Simulation summary

Calculations on an O atom (bonded to 1 H at 0.96 Å, 1 Si at 1.67 Å and 1 Hf at 2.23 Å; bonded to the added H; 1.6 Å into the amorphous SiO2 from the interface) at interstitial H (charge +1; 2.1 Å into the amorphous SiO2 from the interface) in a stack of a-HfO2 on a-SiO2 with HSE06 ΔSCF (remark: atoms' shifts narrowly missed their lab check; one small model of the interface; not converged with the cell's size) yield a change in the same atom's O 1s binding energy on introducing the defect of 3.62 eV.
With rev-vdW-DF2//r2SCAN+rVV10, we obtain for the reaction Cl* + H* → HCl(g) (recombinative desorption) at two neighbouring atoms of a step's edge (Si-Cl and Si-H) on otherwise H-terminated 4H-SiC(000-1) with bilayer steps (surface supercell of 2.62 nm²) (remark: r2SCAN+rVV10 missed its lab check on barriers; a spin crossing wasn't calculated; no saddle was found) a forward activation energy of 4.05 eV.